How well do first-principles methods describe half-Heusler MgNiBi (F-43m)?

### Lattice constant a
| source | value | notes |
|---|---|---|
| measured | 6.162 Å | MgAgAs type |
| measured | 6.166 Å | cubic fluorite-like |
| PBEsol | 6.177 Å | calculated |
| PBE | 6.276 Å | calculated |